First-principles data

MgCdHg₄Te₆ [#156]
functional: DFT-PBEsol
shear modulus (Hill average): 13.16 GPa
Young's modulus (Hill average): 35.63 GPa
elastic constant C11: 63.11 GPa
elastic constant C12: 32.59 GPa
elastic constant C13: 27.48 GPa
elastic constant C33: 64.50 GPa

Bi₂OSe₂ [#36]
functional: DFT-PBEsol
volume: 23.9 Å³ per atom

BaSrSTe [#160]
functional: rSCAN
formation energy: -2.19 eV per atom

IrNi2GaB [P4/mmm]
functional: PET-OMat-S (machine-learned potential)
shear modulus (Hill average): 50.47 GPa
Young's modulus (Hill average): 139.3 GPa
elastic constant C11: 336.6 GPa
elastic constant C12: 115.5 GPa
elastic constant C13: 101.2 GPa
elastic constant C33: 447.6 GPa

YInGe₂O₇ [#5]
functional: DFT-r2SCAN
mean electron effective mass: 0.36 electron masses

Sb₂B₃P₄As [#160]
functional: PET-MAD-S 1.6 (machine-learned potential)
volume: 18.3 Å³ per atom

2H-CuAlO₂ [#194], biaxial ε_∥ = -1.2%, (11-20) plane
functional: rigid-ion Morse (force field)
energy relative to the unstrained cell: 5.023 meV/atom
mean in-plane stress, positive in tension: -7.028 GPa

InB₃As₂Sb₂ [#5]
functional: HSE12
mean electron effective mass: 0.23 electron masses